When a neutral Mg-on-Ga antisite in spinel MgGa2O4 (space group Fd-3m) (28-atom cell, from the pure elements) is calculated with SevenNet-l3i5+D3(BJ) (machine-learned potential), the E_form is -0.1 eV.
We ran r2SCAN on neutral interstitial H (H_{i}) in trigonal SnSi2Ge3 (space group No. 156) (48-atom cell, from the pure elements) and found that its E_form is 1.2 eV.
When a slab model of the (110) surface of InP (indium phosphide) (about 8 Å thick) is calculated with r2SCAN+D3(BJ), the CBM depth below vacuum is 3.8 eV.
We ran PBEsol on the (111) facet of cubic diamond (carbon) (10.3 Å film, hydrogen-capped) and found that its CBM depth below vacuum is 0.8 eV.
When a neutral Zr vacancy (V_{Zr}) (site 1 of 3) in rhombohedral Al2Zr5C3 (space group No. 166) (30-atom cell) is calculated with PBE, the electronic density of states near the Fermi level (within about 0.4 eV) is 0.430 states/eV per atom.
We ran PET-OMat-S (machine-learned potential) on tetragonal VTaN (space group No. 129) and found that its B0 is 269 GPa.
We ran r2SCAN on orthorhombic ordered Ta0.5Nb0.5P (space group No. 44) and found that its shear modulus (VRH average) is 112.6 GPa and its isotropic Young's modulus in the Voigt–Reuss–Hill (VRH) scheme is 285.4 GPa.
When a Sb-for-As substitution (Sb_{As}) (next to 3 Hf and 6 Ru) in trigonal Ru3Hf3As2P (space group No. 143) (1 in 6) is calculated with PBE, the electronic density of states near the Fermi level (within about 0.4 eV) is 0.481 states/eV per atom.
We ran PBE+D3(BJ) on a sheet of TiSTe (space group P3m1) (2 layers) and found that its electronic density of states near the Fermi level (within about 0.2 eV) is 0.440 states/eV per atom.
When the (001) facet of monoclinic TaNO (space group No. 12) (12.8 Å film) is calculated with PBEsol, the CBM depth below vacuum is 4.5 eV.
We ran PBEsol on Sc6AlInN8 (space group Cm) and found that its crystal density is 4.926 g/cm³, its mean nearest-neighbor separation is 2.193 Å, its lattice parameter a is 20.64 Å, its length of lattice vector b is 3.147 Å, its cell length c is 5.459 Å and its β angle of the conventional unit cell is 95.30 °.
When a neutral S-on-Se antisite (S_{Se}) (next to 3 W) in trigonal WNbS2Se2 (space group No. 156) (24-atom cell) is calculated with LDA (remark: doubtful), the electronic density of states near the Fermi level (within about 0.4 eV) is 0.382 states/eV per atom.
When tetragonal AlTiBi2O6 (space group No. 107) is calculated with r2SCAN, the magnetization M is 0.1 μB/atom.
When a Mg-for-Ga substitution (Mg_{Ga}) in trigonal GaIn2As2Sb (space group No. 156) (1 in 4) is calculated with PBEsol, the electronic density of states near the Fermi level (within about 0.4 eV) is 0.131 states/eV per atom.
When a Mn-for-Si substitution (Mn_{Si}) (site 1 of 3) in rhombohedral ordered Ge0.625Si0.375 (space group No. 160) (1 in 12) is calculated with PET-OMat-S (machine-learned potential), the substitution energy E_sub is 1.7 eV.
We ran r2SCAN on a two-dimensional crystal of W2MoS3Te3 and found that its calculated band gap is 1.2 eV.